DFT results

| Formula | Space group | Case | Theory | Remark | Energy of substitution [eV] |
|---|---|---|---|---|---|
| tetragonal MgLaRu2Ge2 | P4mm, tetragonal | point defect Cu(Ru), 1 in 8 | r2SCAN+rVV10 | - | 1.23 |
| monoclinic VMoSb4 | Cm, monoclinic | point defect Re(Mo), 1 in 6 | r2SCAN+SOC | doubtful: it includes the strain energy of another functional's geometry | 1.06 |
| trigonal Rh2NiZn3 | P-3m1, trigonal | point defect Ga(Zn) (next to 1 Ni, 7 Rh and 6 Zn), 1 in 18 | PET-MAD-S 1.6 (machine-learned potential) | - | -0.85 |
| AlN | R3m | As substituting for N (site 2 of 5), 1 in 35 | DFT-LDA | doubtful: it includes the strain energy of another functional's geometry | 6.11 |